DFT results

* metathesis reaction WOF4 + SiH(CH3)3 → WH(O)F3 + SiF(CH3)3 in the gas phase: ωB97M-V//ωB97X-D3(BJ) (remark: not checked against measurements) activation enthalpy at 298 K relative to the separated reactants on the singlet surface 51.4 kJ/mol
* amorphous Ga-Zn oxide (Ga:Zn = 5:1), Ga atom (neighbours O at 1.81, 1.85 and 1.95 Å; H at 1.55 Å; nearest metal Ga at 2.73 Å; 1.55 Å from the defect) at an O vacancy holding one H (charge +1; as H on metal; the missing O was bonded to 3 Ga; nearest metals Ga at 1.6 Å, Ga at 2.0 Å, Ga at 3.0 Å, Ga at 3.1 Å and Zn at 3.3 Å): r2SCAN (remark: not checked against measurements; a learned potential made the glass; includes a lasting rearrangement of the glass; without the cell's charged background, about 0.2 eV higher per unit of positive charge; with the core hole its sign may differ) initial-state contribution to the Ga 1s binding energy shift from the average over Ga atoms in the defect-free film 0.03 eV, initial-state ΔBE(Ga 1s) vs. the same atom without the defect -0.20 eV
* amorphous Ga2O3, O atom (bonded to 3 Ga; 3.61 Å from the defect) at an O vacancy holding one H (charge +1; as H on metal; the missing O was bonded to 3 Ga; nearest metals Ga at 1.8 Å, Ga at 2.2 Å, Ga at 2.3 Å, Ga at 3.1 Å and Ga at 3.6 Å): LAK on r2SCAN geometries (remark: such values missed their lab check; a learned potential made the glass) ¹⁷O quadrupole coupling constant (C_Q) 4.47 MHz
* bare monoclinic-phase HfO2 (-111) substrate, adsorbed product of the step ZrCl4 → ZrCl3* + Cl*, adsorption density 0.76 nm⁻²: r2SCAN on r2SCAN+rVV10 geometries (remark: the product may have lower forms) vacuum-level shift upon adsorption (vs. the adsorbate-free surface) 0.67 eV